Computed values

MS-PBEl predicts that the (110) surface of CsCl-type NpAs (space group Pm-3m) (7.3 Å film) has a total magnetic moment per atom of 2.0 Bohr magnetons per atom.